Nb3CN2 (P21), H-on-N substitution (site 1 of 2), 1 in 8 by r²SCAN -> lattice parameter along the a axis 3.029 Å, b-axis lattice constant 5.471 Å, c 7.984 Å, ⟨d⟩ from the doped site to its 6 NNs 2.260 Å, relative change in mean atomic volume 0.106 %
Li2HfF6 (P-31m), neutral F vacancy, 27-atom cell by PBEsol -> net spin magnetisation per cell 1 μB, maximum atom-resolved spin moment 0.095 μB
Pd4Si, (101) film, about 9 Å thick, with Au for the outermost Pd by HSEsol -> theoretical energy band gap 0.00 eV
Ca5SbP2 (I4/mcm), neutral Sb-on-Ca antisite (3-fold site), 32-atom cell by r²SCAN -> DOS within ~0.4 eV of E_F 0.242 states/eV per atom
Sr2GeAsSb (P-1), (100) surface, 13.5 Å film by rMS-RPBEl -> E_vac − E_VBM 3.41 eV
Lu5ScRu4Al2 (I4/mmm) by PET-OMAD-S (machine-learned potential) -> K_0 102 GPa
Sr2SbAsO6 (C2/m) by r²SCAN (remark: doubtful) -> orientationally averaged effective hole mass (harmonic average) 0.765 m_0
Hf2ZrS4Se2, vanadium-on-Zr substitution in a sheet, 1 in 4 by r²SCAN -> electron affinity χ 6.01 eV
Zr3Zn3N (Fd-3m), Sb substituting for Zn (12-fold site), 1 in 12 by vdW-DF -> DOS within ~0.4 eV of E_F 0.630 states/eV per atom
Sc3Al3N2O6 (C2/m), neutral Sc vacancy (6-fold site), 28-atom cell by MS2 (remark: doubtful: the moment doesn't fit the electron count, so bands are partly filled on this k-mesh) -> theoretical widest DOS gap near the Fermi level E_F 1.487 eV, theoretical E_gap (HOMO-LUMO) 0.000 eV
Sn4SiGe3 (Pm), neutral Ge vacancy (next to 1 Si and 3 Sn), 32-atom cell, from the pure elements by vdW-DF2 (remark: doubtful: it includes the strain energy of another functional's geometry) -> ΔE_f -1.14 eV
RhPt2Ga2 (P-3m1), (0001)-oriented surface, 10.4 Å film by r2SCAN+SOC (remark: doubtful) -> DOS within ~0.2 eV of E_F 0.396 states/eV per atom
Y8ZnAl2 (C2/m), (010) surface, 7.6 Å film by r²SCAN -> WF 3.34 eV
SrAuCuGe2 (I-4m2), Sn-on-Ge substitution, 1 in 10 by HSE06 -> substitution energy E_sub 0.02 eV
RbNiC2N2Cl (I4/mmm), neutral Cl antisite on the N site, 28-atom cell, from the pure elements by LDA (remark: doubtful: it includes the strain energy of another functional's geometry) -> ΔE_f 5.05 eV
Ca3Ag2Zn (Cmmm), (100)-oriented surface, 7.7 Å film by r²SCAN (remark: doubtful: it includes the strain energy of another functional's geometry) -> surface energy per unit area 0.69 J m⁻²